First-principles data

Calculations on the Si–Ca complex (SiHf–CaHf) in monoclinic hafnia (charge -1, spin 1/2, about C1 symmetry, nucleus: Hf with 7 O at 2.05 to 2.23 Å, 3.1 Å from the atom with the most spin) with r2SCAN on HSE06 geometries (remark: this charge is never the stable one) yield an atomic spin population (Voronoi partitioning) of -0.004 electrons.
With PBEsol on HSE06 geometries, we obtain for the Ta–Cl complex (TaZr–ClO) in monoclinic zirconium dioxide (charge -1, spin 1/2, on the O site with 3 Zr at a mean 2.09 Å, about C1 symmetry, nucleus: Zr with 6 O at 2.03 to 2.26 Å and 1 Cl at 2.60 Å, 3.64 Å from the atom with the most spin) (remark: this charge is never the stable one) an atomic spin population (Voronoi partitioning) of 0.004 electrons.
With HSE06 hybrid DFT, we obtain for As on Si's site next to F on C's site in 4H-SiC (P63mc) (4H polytype, charge +1, spin 1/2, on the hexagonal site of Si and the quasi-cubic site of C, about C1 symmetry, nucleus: Si with 3 C at 1.86 to 1.88 Å, with the most spin) an atomic spin population (Voronoi partitioning) of 0.437 electrons, a net s-electron spin within the atom's projector augmented-wave sphere of 0.047 electrons and a p contribution to the site's PAW-sphere spin magnetisation of 0.183 electrons.
With HSE06 hybrid DFT, we obtain for the Se–In complex (SeSi–InSi) in silicon-I (charge 0, spin 1/2, about C3v symmetry, nucleus: In with 3 Si at 2.51 Å and 1 Se at 2.74 Å, part of the defect, 4.12 Å from the atom with the most spin) (remark: probably depends on the cell's size) an atomic spin population (Voronoi partitioning) of 0.018 electrons, a net s-electron spin within the atom's projector augmented-wave sphere of 0.001 electrons and a p contribution to the site's PAW-sphere spin magnetisation of 0.012 electrons.